compound, symmetry, system, theory, remark, E_surf [J m-2]
Cs8TlPb8Br23, Cm, (010) surface, r2SCAN+rVV10, perhaps lowered by a distortion, 0.21